Q: What does HSE06 give for orthorhombic ZnLi2GeSe4 in Pmn2_1, #31?
A: The enthalpy of formation is -0.90 eV per atom.

Task: estimate the r2SCAN result for orthorhombic lanthanum diarsenide (LaAs2) in Cmmm, #65 (remark: doubtful: it includes the strain energy of another functional's geometry).
Answer: enthalpy of formation -1.16 eV per atom

Q: What does SevenNet-0 (machine-learned potential) give for tetragonal ordered MnNi2Si0.5Ge0.5 in P4/mmm, #123?
A: The enthalpy of formation is -0.33 eV per atom.

Task: estimate the BEEF-vdW result for orthorhombic Rh2NbZr2 in Immm, #71.
Answer: enthalpy of formation -0.45 eV per atom

Q: What does SOGGA give for hexagonal Zr4AgC2Bi in P-6m2, #187 (remark: doubtful: it includes the strain energy of another functional's geometry)?
A: The enthalpy of formation is -0.61 eV per atom.

Q: What does SOGGA give for orthorhombic Hg4AuAgZr2 in Amm2, #38?
A: The enthalpy of formation is -0.25 eV per atom.

Task: estimate the PBEsol result for Li8TiSnO8 in Amm2.
Answer: enthalpy of formation -2.20 eV per atom

Q: What does r2SCAN give for μ-Co7Mo6?
A: The enthalpy of formation is 0.07 eV per atom.

Q: What does HSE06 give for rhombohedral PtMoW2 in R-3m, #166 (remark: doubtful: it includes the strain energy of another functional's geometry)?
A: The enthalpy of formation is 0.27 eV per atom.

Task: estimate the HSE06 result for tetragonal BaRb2SiSe4 in I-42m, #121.
Answer: enthalpy of formation -1.28 eV per atom

Q: What does MACE-MPA-0 (machine-learned potential) give for tetragonal LiNa2SbS4 in I-4, #82 (I-4 order with 33% unlike pairs) (remark: doubtful: it relaxed to a cell whose proportions differ from the given one's by over 8%)?
A: The enthalpy of formation is -0.57 eV per atom.

Q: What does rev-vdW-DF2 give for monoclinic CuAsSe4 in C2/m, #12?
A: The enthalpy of formation is -0.02 eV per atom.